Calculated properties

In the lab, HfSe2 (CdI2 type, P-3m1) shows an electronic permittivity of 8.05 (in the basal plane, 298 K, infrared reflectance). In the lab, HfSe2 (P-3m1) shows a refractive index of 2.84 (at 589 nm, only one index listed). We ran r²SCAN+D3(BJ)-ATM on monoclinic HfSe2 (P21/c) (remark: doubtful) and found that its mean electronic relative permittivity is 11.69 and its long-wavelength refractive index (mean over directions) is 3.419.
When PbGe2Te3 (Cm) (+2% biaxial strain in the (001) plane) is calculated with DFT-PBEsol (remark: doubtful), the mean electronic relative permittivity is 37.87 and the long-wavelength refractive index (mean over directions) is 6.154.
When BaHBrCl (Pm) is calculated with DFT-PBEsol, the mean electronic relative permittivity is 3.325 and the long-wavelength refractive index (mean over directions) is 1.823.
When monoclinic ScAgSO5 (C2/c) is calculated with r²SCAN+D3(BJ)-ATM, the mean electronic relative permittivity is 3.427 and the long-wavelength refractive index (mean over directions) is 1.851.
We ran DFT-PBEsol on monoclinic ordered BeHg0.5Zn0.5Se2 (Cm) (+3.6% shear strain between [100] and [010]) (remark: doubtful) and found that its mean electronic relative permittivity is 7.889 and its long-wavelength refractive index (mean over directions) is 2.809.
When orthorhombic PdRb2F3I (Amm2) is calculated with DFT (r2SCAN) (remark: doubtful), the mean electronic relative permittivity is 3.048 and the long-wavelength refractive index (mean over directions) is 1.746.
We ran EV93 on tetragonal Cu2BeSiS4 (I-42m) (+3% biaxial strain in the (100) plane) and found that its mean electronic relative permittivity is 6.688 and its long-wavelength refractive index (mean over directions) is 2.586.
When tetragonal ordered Cd0.25Zn0.75Te (P-4m2) (+1.6% biaxial strain in the (001) plane) is calculated with r²SCAN+D3(BJ), the mean electronic relative permittivity is 7.836 and the long-wavelength refractive index (mean over directions) is 2.799.
When tetragonal TlBa2SbO6 (I4/m) is calculated with DFT-PBEsol (remark: doubtful), the mean electronic relative permittivity is 6.121 and the long-wavelength refractive index (mean over directions) is 2.474.
When tetragonal Ca2Sr2Sb2S (I4/mmm) is calculated with DFT-PBEsol (remark: doubtful), the mean electronic relative permittivity is 9.782 and the long-wavelength refractive index (mean over directions) is 3.128.
When Al7GaC2O8 (Cm) is calculated with DFT-PBEsol, the mean electronic relative permittivity is 3.436 and the long-wavelength refractive index (mean over directions) is 1.854.
When tetragonal In2ZnTe4 (P-42m) is calculated with DFT (r2SCAN) (remark: doubtful), the mean electronic relative permittivity is 8.639 and the long-wavelength refractive index (mean over directions) is 2.939.
We ran AK13 on orthorhombic InAlMgSe4 (Imma) and found that its mean electronic relative permittivity is 5.665 and its long-wavelength refractive index (mean over directions) is 2.380.
When orthorhombic GaKH2 (Cmcm) is calculated with SG4 (remark: doubtful), the mean electronic relative permittivity is 6.474 and the long-wavelength refractive index (mean over directions) is 2.545.
When rhombohedral SnSrSc2O6 (R3) is calculated with DFT (LDA), the mean electronic relative permittivity is 4.486, the long-wavelength refractive index (mean over directions) is 2.118 and the birefringence (extraordinary less ordinary index) is -0.075.
We ran DFT-PBEsol on CsKLi2ZrTe4 (P2) (on the lattice of CsKLi2ZrSe4) (remark: doubtful) and found that its mean electronic relative permittivity is 6.310 and its long-wavelength refractive index (mean over directions) is 2.512.